DFT results

| Compound | System | Theory | Remark | ΔEB(O 1s) with respect to the pristine-film O average [eV] |
|---|---|---|---|---|
| melt-quenched amorphous InGaZnO4 (quench rate 3 K/ps) | O atom (neighbours Zn at 2.14 Å (which has 4 O), In at 2.28 Å (6 O), In at 2.30 Å (6 O), In at 2.33 Å (6 O), In at 2.42 Å (6 O)), quenched structure 4, no defects | r2SCAN ΔSCF | not checked against measurements; a learned potential made the glass | -0.36 |